Relaxed structures from a DFT study of interstitial C near the interface of Al2O3 on 4H-SiC(0001)

They can include metastable forms and reference structures, such as a clean host or a free molecule. Learned potentials proposed many of the starting structures, and made any amorphous part.

A periodic cell (Al50C76H4O81Si75, charge -1, net moment 1 μB), relaxed in r2SCAN:
286
Lattice="11.0974 0 0 -0.4268 11.0892 0 0.2194 0.2714 24.2736" pbc="T T T"
C 8.191 0.837 0.133
C 10.363 3.165 0.221
C 7.348 3.796 0.215
C 4.317 4.524 0.184
C 6.492 6.723 0.204
C 0.45 8.268 0.187
C 5.594 9.694 0.241
C 0.041 0.195 0.289
C 5.198 1.588 0.341
C 8.68 8.978 0.273
C 2.246 2.433 0.37
C 1.32 5.329 0.38
C 9.477 6.048 0.42
C 3.465 7.623 0.365
C 2.603 10.587 0.362
Si 6.503 0.325 0.818
Si 8.641 2.572 0.78
Si 5.635 3.341 0.844
Si 4.763 6.268 0.777
Si 6.897 8.468 0.798
Si 0.487 1.925 0.882
Si 7.746 5.513 0.881
Si 1.719 7.1 0.87
Si 0.87 9.986 0.852
Si 9.01 10.748 0.883
Si 3.512 1.172 1.014
Si 2.669 4.143 0.991
Si 10.729 4.815 1.048
Si 9.929 7.766 0.979
Si 3.937 9.311 0.972
C 6.485 0.368 2.745
C 8.625 2.583 2.724
C 4.753 6.3 2.72
C 6.919 8.498 2.727
C 0.514 1.88 2.784
C 5.624 3.342 2.757
C 2.637 4.105 2.847
C 7.749 5.537 2.779
C 1.771 7.048 2.781
C 9.897 7.772 2.839
C 3.906 9.296 2.835
C 0.915 10.002 2.764
C 9.03 10.727 2.777
C 3.491 1.148 2.855
C 10.739 4.814 2.882
Si 1.771 0.631 3.416
Si 9.89 1.366 3.392
Si 6.914 2.097 3.365
Si 3.931 2.872 3.443
Si 9.016 4.299 3.42
Si 6.037 5.067 3.387
Si 3.063 5.835 3.417
Si 8.176 7.266 3.403
Si 5.199 8.021 3.373
Si 2.196 8.773 3.416
Si 10.311 9.506 3.418
Si 7.326 10.225 3.386
Si 4.362 10.996 3.437
Si 0.932 3.584 3.458
Si 0.079 6.549 3.457
C 1.775 0.616 5.308
C 9.888 1.361 5.297
C 6.901 2.095 5.277
C 3.919 2.848 5.327
C 0.93 3.572 5.337
C 9.024 4.306 5.312
C 6.038 5.06 5.29
C 3.059 5.808 5.314
C 0.075 6.534 5.336
C 8.175 7.268 5.299
C 5.193 8.01 5.283
C 2.199 8.753 5.312
C 10.315 9.496 5.308
C 7.324 10.221 5.288
C 4.344 10.978 5.319
Si 6.479 0.37 5.915
Si 3.485 1.114 5.928
Si 0.497 1.843 5.934
Si 8.599 2.583 5.922
Si 5.631 3.334 5.92
Si 2.637 4.078 5.941
Si 10.736 4.802 5.94
Si 7.747 5.544 5.922
Si 4.767 6.291 5.925
Si 1.779 7.029 5.948
Si 9.882 7.767 5.926
Si 6.896 8.499 5.917
Si 3.914 9.244 5.923
Si 0.922 9.981 5.933
Si 9.03 10.722 5.917
C 6.47 0.359 7.796
C 3.481 1.101 7.81
C 0.499 1.83 7.82
C 8.593 2.575 7.812
C 5.63 3.327 7.809
C 2.634 4.061 7.827
C 10.735 4.791 7.823
C 7.753 5.54 7.807
C 4.764 6.279 7.814
C 1.775 7.009 7.835
C 9.88 7.759 7.803
C 6.891 8.491 7.803
C 3.91 9.234 7.818
C 0.925 9.964 7.814
C 9.029 10.713 7.804
Si 11.17 0.097 8.442
Si 8.166 0.843 8.431
Si 5.196 1.595 8.419
Si 2.209 2.33 8.443
Si 10.304 3.056 8.433
Si 4.346 4.552 8.444
Si 9.458 6.038 8.445
Si 6.473 6.764 8.449
Si 0.485 8.24 8.449
Si 8.595 8.983 8.435
Si 5.622 9.724 8.448
Si 7.33 3.827 8.455
Si 1.344 5.278 8.46
Si 3.485 7.508 8.456
Si 2.625 10.465 8.45
C 8.15 0.826 10.323
C 5.193 1.594 10.29
C 2.216 2.321 10.349
C 10.292 3.03 10.311
C 4.343 4.535 10.344
C 9.468 6.038 10.32
C 6.473 6.749 10.327
C 0.482 8.223 10.337
C 8.586 8.976 10.311
C 5.62 9.719 10.345
C 10.746 11.161 10.333
C 7.336 3.83 10.373
C 1.337 5.25 10.366
C 3.474 7.501 10.352
C 2.621 10.462 10.351
Si 3.502 1.094 10.937
Si 0.493 1.808 10.906
Si 8.582 2.54 10.89
Si 5.633 3.305 10.929
Si 2.636 4.042 10.936
Si 1.753 6.983 10.935
Si 3.918 9.229 10.948
Si 9.015 10.687 10.905
Si 6.441 0.355 10.958
Si 10.697 4.762 10.956
Si 7.785 5.578 11.017
Si 4.773 6.272 10.952
Si 9.863 7.759 10.959
Si 6.883 8.467 10.985
Si 0.924 9.925 10.981
H 0.531 1.767 12.381
H 4.746 6.241 12.441
O 10.555 4.638 12.537
O 9.067 10.719 12.544
O 6.267 0.476 12.61
O 3.648 1.152 12.615
O 8.472 2.435 12.553
O 5.613 3.181 12.602
O 2.779 3.993 12.619
O 7.948 5.726 12.641
O 1.75 6.943 12.57
O 9.721 7.899 12.615
O 6.897 8.32 12.581
O 3.909 9.359 12.573
O 0.909 9.725 12.633
Al 4.035 2.823 13.532
Al 8.047 7.384 13.538
Al 4.33 10.868 13.475
Al 6.907 2.233 13.691
Al 9.362 3.989 13.665
Al 1.891 8.378 13.708
Al 10.064 9.379 13.727
Al 9.564 0.975 13.787
Al 2.539 5.246 13.979
O 10.339 2.532 14.163
O 10.426 11.027 14.472
O 7.967 0.947 14.618
O 5.095 1.79 14.608
O 7.721 3.67 14.558
O 8.596 8.857 14.627
O 2.692 9.934 14.61
O 3.928 4.245 14.73
O 2.759 6.911 14.665
O 0.391 8.677 14.773
Al 1.076 10.877 14.823
O 2.016 1.504 14.867
O 1.249 4.398 14.971
O 9.737 5.132 15.041
Al 0.719 2.645 15.093
O 5.166 10.378 15.094
O 7.598 6.71 15.184
Al 7.929 5.03 15.701
Al 6.69 11.072 15.779
Al 0.108 5.376 15.954
Al 3.869 9.432 16.003
Al 8.085 8.252 16.23
Al 4.723 1.238 16.25
Al 4.435 4.232 16.412
Al 2.82 7.022 16.414
O 4.581 7.738 16.471
O 0.932 6.791 16.566
Al 0.298 8.505 16.623
O 0.612 10.501 16.593
O 10.998 2.241 16.67
O 6.213 4.25 16.735
O 6.385 1.271 16.884
O 2.377 8.707 16.918
O 7.261 9.873 16.925
O 3.5 10.943 17.001
O 4.006 2.631 17.127
O 9.638 8.395 17.123
O 3.238 5.394 17.178
O 8.846 4.871 17.312
Al 0.257 0.757 17.537
O 0.318 4.594 17.591
O 7.288 7.181 17.613
Al 6.896 2.822 17.682
Al 10.044 3.423 17.764
Al 1.966 10.31 17.806
Al 5.553 7.19 17.921
O 8.57 2.427 18.025
O 1.865 0.932 18.34
Al 1.873 5.03 18.329
Al 8.586 6.263 18.373
O 9.666 11.102 18.522
Al 3.204 2.046 18.596
O 0.496 8.9 18.564
Al 7.008 10.266 18.688
Al 9.803 8.968 18.989
O 5.324 9.783 18.973
O 2.315 3.475 19.165
C 4.925 8.403 19.195
O 10.599 2.596 19.322
O 6.229 3.292 19.326
Al 9.187 1.331 19.426
O 5.222 5.977 19.353
O 9.752 7.111 19.365
O 2.561 9.824 19.405
O 1.794 6.373 19.467
O 7.354 0.767 19.572
O 4.477 1.193 19.581
Al 1.765 8.199 19.595
O 8.042 9.196 19.566
O 8.086 5.378 19.814
Al 4.05 10.54 19.829
Al 6.431 4.92 20.001
Al 0.972 2.884 20.213
Al 5.996 1.962 20.475
Al 4.324 7.12 20.668
Al 9.417 6.267 20.929
O 10.08 9.495 20.874
O 1.589 1.433 21.078
O 9.656 0.912 21.154
O 0.761 4.321 21.18
O 2.584 7.867 21.181
Al 1.676 6.035 21.42
Al 8.371 9.139 21.378
O 3.509 5.549 21.525
O 4.275 10.2 21.503
Al -0.2 11.151 21.548
O 4.531 2.619 21.644
O -0.033 6.957 21.631
O 8.217 7.343 21.716
O 7.311 2.287 21.794
O 6.444 5.019 21.832
O 5.591 7.778 21.817
O 1.063 9.818 21.869
O 9.318 4.714 22.031
O 7.105 10.279 21.991
Al 3.045 1.597 22.157
Al 2.734 9.471 22.228
Al 8.321 0.829 22.383
Al 7.74 3.914 22.528
Al 6.774 6.723 22.529
Al -0.115 8.576 22.483
Al 4.07 4.211 22.568
Al 5.527 9.472 22.583
Al 10.949 4.311 22.729
O 9.313 9.201 23.111
O 11.174 0.666 23.166
O 2.652 2.985 23.175
O 1.264 5.43 23.217
O 2.802 11.188 23.151
O 3.737 8.511 23.307
H 5.384 1.847 23.522
H 9.738 6.356 23.605

A periodic cell (Al50C76H4O81Si75), relaxed in r2SCAN:
286
Lattice="11.0974 0 0 -0.4268 11.0892 0 0.2194 0.2714 24.2736" pbc="T T T"
C 0.55 8.28 0.052
C 8.195 0.845 0.173
C 10.318 3.124 0.205
C 7.308 3.783 0.208
C 4.284 4.471 0.182
C 6.446 6.705 0.19
C 0.029 0.12 0.303
C 5.187 1.561 0.341
C 8.656 8.93 0.289
C 5.598 9.731 0.263
C 2.625 10.5 0.35
C 2.225 2.353 0.361
C 1.28 5.278 0.354
C 9.465 6.02 0.397
C 3.502 7.552 0.39
Si 8.603 2.567 0.803
Si 4.757 6.197 0.819
Si 6.866 8.439 0.806
Si 6.508 0.338 0.867
Si 0.458 1.879 0.853
Si 5.611 3.314 0.857
Si 7.713 5.499 0.861
Si 1.745 7.024 0.885
Si 9.926 7.732 0.946
Si 0.883 9.976 0.902
Si 8.988 10.716 0.896
Si 3.507 1.119 1.005
Si 2.638 4.078 0.97
Si 10.701 4.772 1.041
Si 3.969 9.261 0.99
C 8.601 2.559 2.736
C 4.742 6.245 2.741
C 6.894 8.463 2.729
C 6.474 0.344 2.772
C 3.478 1.089 2.844
C 0.488 1.827 2.76
C 5.606 3.302 2.764
C 2.611 4.054 2.829
C 7.732 5.507 2.765
C 1.756 7.003 2.775
C 9.912 7.736 2.805
C 3.902 9.243 2.839
C 0.91 9.951 2.777
C 9.009 10.682 2.782
C 10.718 4.771 2.872
Si 1.756 0.593 3.418
Si 9.866 1.33 3.395
Si 6.897 2.068 3.39
Si 3.912 2.824 3.439
Si 0.908 3.535 3.449
Si 8.995 4.269 3.426
Si 6.028 5.023 3.401
Si 3.05 5.776 3.421
Si 8.165 7.232 3.388
Si 5.189 7.969 3.394
Si 2.193 8.724 3.428
Si 10.296 9.467 3.424
Si 7.307 10.187 3.402
Si 0.066 6.5 3.456
Si 4.351 10.952 3.45
C 1.758 0.576 5.304
C 9.87 1.322 5.295
C 6.885 2.057 5.292
C 3.901 2.804 5.321
C 0.912 3.528 5.327
C 9.008 4.27 5.313
C 6.027 5.019 5.296
C 3.043 5.762 5.31
C 0.061 6.492 5.329
C 8.167 7.232 5.287
C 5.179 7.966 5.292
C 2.188 8.708 5.313
C 10.3 9.455 5.306
C 7.307 10.181 5.295
C 4.328 10.934 5.325
Si 6.463 0.329 5.93
Si 3.469 1.073 5.934
Si 0.479 1.803 5.937
Si 8.583 2.546 5.931
Si 5.614 3.293 5.93
Si 2.618 4.031 5.942
Si 10.721 4.761 5.942
Si 7.734 5.508 5.926
Si 4.753 6.247 5.934
Si 9.87 7.727 5.929
Si 6.884 8.458 5.926
Si 3.902 9.2 5.936
Si 0.909 9.938 5.936
Si 9.013 10.683 5.923
Si 1.765 6.983 5.95
C 6.451 0.315 7.808
C 3.465 1.062 7.812
C 0.484 1.793 7.817
C 8.577 2.537 7.817
C 5.612 3.287 7.813
C 2.618 4.019 7.825
C 10.721 4.751 7.821
C 7.739 5.505 7.806
C 4.75 6.238 7.818
C 1.762 6.966 7.829
C 9.867 7.721 7.803
C 6.876 8.45 7.809
C 3.894 9.191 7.824
C 0.911 9.923 7.815
C 9.012 10.676 7.805
Si 8.146 0.806 8.443
Si 5.179 1.556 8.43
Si 2.193 2.291 8.45
Si 10.288 3.017 8.438
Si 4.329 4.511 8.449
Si 9.443 5.999 8.446
Si 0.476 8.194 8.45
Si 8.581 8.946 8.441
Si 10.726 11.149 8.438
Si 7.315 3.793 8.459
Si 1.33 5.238 8.463
Si 6.461 6.724 8.459
Si 3.469 7.464 8.46
Si 5.603 9.678 8.464
Si 2.613 10.428 8.454
C 8.123 0.79 10.336
C 5.175 1.557 10.298
C 10.274 2.993 10.315
C 4.327 4.496 10.343
C 9.455 6.004 10.315
C 6.463 6.711 10.34
C 0.48 8.172 10.337
C 8.573 8.943 10.314
C 10.728 11.126 10.32
C 2.198 2.286 10.355
C 7.321 3.801 10.372
C 1.325 5.21 10.365
C 3.456 7.451 10.353
C 5.591 9.665 10.366
C 2.61 10.428 10.353
Si 0.476 1.77 10.908
Si 8.559 2.509 10.898
Si 5.619 3.271 10.928
Si 2.621 4.007 10.948
Si 8.999 10.658 10.906
Si 6.409 0.305 10.979
Si 3.486 1.066 10.953
Si 10.685 4.729 10.951
Si 7.78 5.545 11.03
Si 4.762 6.229 10.955
Si 1.748 6.928 10.959
Si 9.856 7.723 10.953
Si 6.874 8.428 11.002
Si 3.882 9.173 10.955
Si 0.907 9.888 10.952
H 0.507 1.723 12.382
H 4.731 6.202 12.445
O 10.559 4.64 12.532
O 9.069 10.716 12.541
O 6.191 0.372 12.615
O 3.624 1.137 12.631
O 8.443 2.439 12.557
O 5.602 3.171 12.596
O 2.763 3.994 12.625
O 1.814 6.872 12.614
O 9.741 7.876 12.602
O 6.907 8.283 12.599
O 3.78 9.262 12.602
O 0.886 9.684 12.592
O 7.976 5.7 12.658
Al 4.25 10.821 13.478
Al 4.011 2.858 13.552
Al 8.096 7.386 13.551
Al 6.888 2.303 13.732
Al 9.344 4.035 13.658
Al 1.981 8.444 13.668
Al 10.139 9.402 13.674
Al 9.563 1.002 13.769
Al 2.548 5.364 13.945
O 10.326 2.57 14.15
O 10.462 11.07 14.428
O 7.951 0.985 14.589
O 5.119 1.874 14.629
O 7.712 3.718 14.569
O 8.68 8.861 14.6
O 2.685 10.063 14.594
O 3.946 4.334 14.7
O 2.839 7.031 14.721
O 0.439 8.707 14.729
O 2.028 1.612 14.872
Al 1.081 10.993 14.876
O 1.256 4.49 14.957
O 9.74 5.15 15.049
Al 0.709 2.736 15.071
O 5.121 10.411 15.12
O 7.627 6.757 15.232
Al 7.931 5.059 15.726
Al 6.662 11.128 15.743
Al 0.108 5.43 15.965
Al 3.783 9.538 16.044
Al 4.715 1.289 16.249
Al 8.134 8.334 16.202
Al 4.456 4.293 16.384
Al 2.783 7.085 16.485
Al 0.331 8.574 16.529
O 0.908 6.848 16.584
O 0.579 10.572 16.617
O 10.988 2.296 16.652
O 6.228 4.269 16.78
O 4.477 7.941 16.772
O 7.356 9.96 16.839
O 6.379 1.29 16.897
O 2.251 8.797 16.873
O 3.424 11.026 17.006
O 3.979 2.69 17.085
O 9.693 8.467 17.128
O 3.239 5.422 17.156
O 8.876 4.994 17.322
Al 0.234 0.832 17.578
O 0.351 4.635 17.609
O 7.233 7.396 17.671
Al 6.829 2.835 17.768
Al 10.051 3.49 17.754
Al 1.934 10.313 17.889
O 8.541 2.561 18.079
Al 5.58 7.76 18.141
Al 1.941 4.959 18.317
O 1.83 0.915 18.43
Al 8.496 6.358 18.355
Al 3.231 1.998 18.542
O 9.619 11.143 18.529
Al 7.049 10.334 18.591
O 0.481 9.121 18.759
O 5.479 9.5 18.768
Al 9.757 9.036 18.939
O 10.656 2.568 19.238
O 2.344 3.417 19.183
O 4.52 1.113 19.372
Al 9.163 1.404 19.407
O 6.101 3.307 19.398
O 5.135 6.336 19.351
O 9.655 7.179 19.383
O 2.78 9.749 19.421
O 7.378 0.787 19.511
O 2.098 6.225 19.544
O 8.032 9.273 19.548
O 7.902 5.474 19.762
Al 4.34 10.428 19.78
Al 6.25 4.997 19.945
Al 1.498 8.786 20.125
Al 0.986 2.835 20.203
Al 3.661 6.675 20.432
Al 5.891 1.786 20.533
O 4.47 8.325 20.822
Al 9.179 6.298 20.908
O 9.982 9.551 20.952
O 1.563 1.379 21.122
O 9.728 1.104 21.153
O 0.613 4.262 21.169
Al 8.273 9.171 21.345
O 2.168 7.679 21.385
O 4.871 11.092 21.364
Al 1.428 5.939 21.452
Al 10.847 11.218 21.491
O 4.475 2.557 21.598
O 3.349 5.36 21.582
O 7.916 7.406 21.613
O 1.042 9.746 21.611
O 10.805 6.903 21.659
O 7.291 2.312 21.809
O 6.268 5.046 21.796
C 5.253 8.21 21.87
O 9.154 4.743 22.002
O 7.335 10.482 22.047
Al 3.126 1.404 22.094
Al 8.435 1.006 22.415
Al 10.752 8.56 22.398
Al 7.585 3.954 22.498
Al 6.491 6.784 22.499
Al 4.032 4.07 22.577
Al 5.697 10.055 22.57
Al 10.769 4.285 22.706
Al 2.255 9.061 22.754
O 9.187 9.002 23.143
O 2.796 10.882 23.084
O 11.108 0.329 23.177
O 2.691 2.784 23.176
O 1.135 5.375 23.212
O 3.72 8.196 23.246
H 5.407 1.816 23.519
H 9.716 6.317 23.582

A periodic cell (Al50C76H4O81Si75), relaxed in r2SCAN:
286
Lattice="11.0974 0 0 -0.4268 11.0892 0 0.2194 0.2714 24.2736" pbc="T T T"
C 0.549 8.269 0.043
C 8.188 0.834 0.164
C 10.306 3.107 0.196
C 7.3 3.776 0.213
C 4.281 4.458 0.186
C 6.452 6.69 0.207
C 5.582 9.709 0.223
C 0.026 0.104 0.299
C 5.183 1.547 0.335
C 2.236 2.318 0.345
C 1.264 5.255 0.339
C 8.646 8.925 0.281
C 9.461 6.01 0.398
C 3.515 7.5 0.352
C 2.627 10.465 0.351
Si 0.459 1.863 0.834
Si 8.595 2.556 0.799
Si 4.769 6.168 0.826
Si 6.863 8.425 0.796
Si 6.506 0.324 0.859
Si 5.607 3.301 0.858
Si 7.715 5.487 0.867
Si 1.738 6.998 0.864
Si 9.921 7.722 0.935
Si 0.88 9.96 0.901
Si 8.984 10.707 0.892
Si 3.502 1.092 1.004
Si 2.629 4.053 0.957
Si 10.692 4.756 1.036
Si 3.964 9.23 0.973
C 0.488 1.814 2.748
C 8.597 2.545 2.732
C 4.741 6.228 2.74
C 6.889 8.454 2.72
C 6.47 0.324 2.761
C 3.479 1.067 2.841
C 5.602 3.286 2.763
C 2.606 4.036 2.818
C 7.731 5.494 2.769
C 1.757 6.987 2.758
C 9.908 7.727 2.796
C 3.901 9.213 2.821
C 0.907 9.936 2.776
C 9.006 10.672 2.778
C 10.713 4.755 2.867
Si 1.753 0.579 3.414
Si 9.865 1.319 3.389
Si 6.894 2.052 3.386
Si 3.909 2.807 3.434
Si 0.904 3.52 3.443
Si 8.993 4.256 3.426
Si 6.027 5.006 3.402
Si 3.047 5.759 3.413
Si 0.063 6.487 3.446
Si 8.163 7.221 3.383
Si 5.19 7.95 3.392
Si 2.189 8.707 3.42
Si 10.293 9.455 3.42
Si 7.306 10.173 3.398
Si 4.348 10.929 3.441
C 1.757 0.564 5.3
C 9.87 1.312 5.29
C 6.883 2.043 5.287
C 3.9 2.791 5.316
C 0.91 3.517 5.322
C 9.007 4.258 5.312
C 6.026 5.006 5.295
C 3.041 5.749 5.304
C 0.06 6.482 5.321
C 8.166 7.223 5.282
C 5.179 7.954 5.288
C 2.187 8.695 5.305
C 10.299 9.445 5.302
C 7.306 10.17 5.291
C 4.327 10.917 5.317
Si 6.461 0.316 5.927
Si 3.468 1.06 5.93
Si 0.478 1.792 5.935
Si 8.582 2.535 5.929
Si 5.613 3.281 5.927
Si 2.617 4.019 5.939
Si 10.72 4.75 5.938
Si 7.734 5.498 5.924
Si 4.751 6.234 5.931
Si 1.764 6.971 5.945
Si 9.869 7.717 5.926
Si 6.883 8.448 5.924
Si 3.901 9.187 5.933
Si 0.908 9.927 5.933
Si 9.012 10.674 5.921
C 6.451 0.306 7.805
C 3.466 1.053 7.808
C 0.484 1.785 7.815
C 8.577 2.529 7.815
C 5.613 3.278 7.81
C 2.618 4.01 7.821
C 10.722 4.744 7.819
C 7.739 5.497 7.804
C 4.75 6.229 7.816
C 1.762 6.957 7.825
C 9.868 7.713 7.8
C 6.877 8.442 7.808
C 3.893 9.182 7.82
C 0.912 9.914 7.812
C 9.012 10.668 7.803
Si 8.146 0.798 8.443
Si 5.179 1.548 8.429
Si 2.195 2.283 8.449
Si 10.289 3.01 8.437
Si 4.329 4.503 8.447
Si 9.443 5.993 8.445
Si 0.477 8.185 8.449
Si 8.582 8.939 8.441
Si 10.727 11.141 8.436
Si 7.316 3.786 8.457
Si 1.331 5.23 8.461
Si 6.461 6.716 8.458
Si 3.468 7.456 8.458
Si 5.603 9.67 8.462
Si 2.614 10.42 8.453
C 8.124 0.786 10.336
C 5.178 1.553 10.297
C 10.276 2.99 10.315
C 4.328 4.491 10.34
C 9.457 6.002 10.314
C 6.464 6.707 10.339
C 0.483 8.165 10.337
C 8.575 8.941 10.315
C 10.731 11.121 10.317
C 2.201 2.281 10.355
C 7.323 3.799 10.371
C 1.328 5.207 10.363
C 3.457 7.446 10.351
C 5.591 9.659 10.362
C 2.612 10.425 10.353
Si 0.478 1.765 10.906
Si 8.56 2.508 10.9
Si 5.622 3.267 10.927
Si 10.689 4.728 10.948
Si 9.001 10.657 10.909
Si 6.409 0.298 10.979
Si 3.49 1.063 10.957
Si 2.624 4.003 10.951
Si 7.783 5.544 11.033
Si 4.763 6.223 10.952
Si 1.751 6.922 10.963
Si 9.858 7.722 10.957
Si 6.875 8.425 11.001
Si 3.882 9.167 10.955
Si 0.909 9.882 10.951
H 0.507 1.718 12.38
H 4.731 6.198 12.443
O 10.57 4.652 12.531
O 9.08 10.727 12.543
O 6.188 0.353 12.61
O 3.633 1.139 12.634
O 8.448 2.446 12.559
O 5.608 3.177 12.595
O 2.766 3.998 12.627
O 1.824 6.869 12.62
O 9.745 7.885 12.608
O 6.908 8.287 12.598
O 3.774 9.255 12.602
O 0.887 9.675 12.589
O 7.984 5.709 12.659
Al 4.251 10.816 13.472
Al 4.013 2.87 13.561
Al 8.105 7.406 13.555
Al 6.9 2.338 13.745
Al 9.36 4.061 13.667
Al 1.983 8.456 13.676
Al 10.154 9.419 13.682
Al 9.578 1.022 13.766
Al 2.554 5.389 13.944
O 10.339 2.591 14.15
O 10.485 11.093 14.423
O 7.963 1.007 14.586
O 5.143 1.914 14.639
O 7.733 3.744 14.574
O 8.682 8.891 14.602
O 2.691 10.082 14.596
O 3.953 4.361 14.697
O 2.843 7.057 14.731
O 0.446 8.723 14.743
O 2.051 1.649 14.866
Al 1.098 11.031 14.898
O 1.266 4.521 14.962
Al 0.724 2.766 15.07
O 9.757 5.174 15.058
O 5.125 10.441 15.116
O 7.641 6.782 15.237
Al 7.945 5.087 15.736
Al 6.668 11.154 15.735
Al 0.124 5.461 15.98
Al 3.794 9.567 16.048
Al 8.134 8.365 16.208
Al 4.738 1.319 16.255
Al 4.47 4.324 16.38
Al 2.797 7.113 16.497
Al 0.342 8.611 16.548
O 11.014 2.32 16.649
O 0.919 6.881 16.604
O 0.606 10.612 16.634
O 6.25 4.307 16.76
O 4.494 7.981 16.773
O 7.331 9.984 16.847
O 6.406 1.326 16.897
O 2.268 8.826 16.894
O 3.443 11.054 17.007
O 4.004 2.721 17.089
O 9.696 8.507 17.133
O 3.258 5.451 17.169
O 8.892 5.029 17.335
Al 0.267 0.877 17.613
O 0.372 4.662 17.623
O 7.225 7.429 17.676
Al 6.859 2.883 17.756
Al 10.086 3.51 17.763
Al 1.975 10.335 17.918
O 8.569 2.595 18.099
Al 5.571 7.804 18.165
Al 1.964 4.986 18.341
Al 8.507 6.408 18.354
O 1.871 0.929 18.453
Al 3.262 2.024 18.547
O 9.642 11.154 18.533
Al 7.008 10.376 18.591
O 0.499 9.161 18.761
O 5.457 9.523 18.841
Al 9.754 9.11 18.94
O 10.719 2.529 19.212
O 2.365 3.435 19.187
O 4.553 1.133 19.366
Al 9.181 1.416 19.407
O 6.119 3.392 19.366
O 5.114 6.439 19.4
O 9.637 7.248 19.397
O 7.371 0.83 19.519
O 8.021 9.336 19.533
O 2.833 9.743 19.488
O 2.095 6.232 19.583
O 7.901 5.532 19.762
Al 6.247 5.078 19.95
Al 4.372 10.455 19.926
Al 1.505 8.783 20.119
Al 1.029 2.825 20.22
Al 5.886 1.929 20.515
Al 3.67 6.648 20.604
Al 9.134 6.367 20.918
O 9.952 9.602 20.95
O 1.64 1.373 21.131
O 9.744 1.139 21.159
O 0.556 4.246 21.16
Al 8.226 9.236 21.326
Al 1.381 5.923 21.434
O 2.15 7.698 21.382
O 4.914 9.083 21.437
O 5.15 0.374 21.504
O 4.489 2.736 21.514
Al -0.208 11.249 21.492
O 3.196 5.288 21.629
O 7.828 7.482 21.597
O 1.022 9.747 21.604
O 10.774 6.938 21.659
O 7.304 2.376 21.798
O 6.263 5.111 21.794
C 4.765 7.76 21.884
Al 3.333 1.359 22.02
O 9.123 4.804 22.015
O 7.248 10.55 22.004
Al 8.432 1.05 22.398
Al 10.719 8.603 22.374
Al 7.562 4.012 22.502
Al 6.437 6.839 22.52
Al 3.983 4.071 22.595
Al 5.595 10.288 22.565
Al 10.725 4.283 22.697
Al 2.233 9.033 22.739
O 9.15 9.034 23.128
O 2.824 10.798 23.096
O 11.098 0.304 23.176
O 2.783 2.687 23.177
O 1.074 5.372 23.208
O 3.713 8.081 23.167
H 5.414 1.839 23.513
H 9.71 6.309 23.584
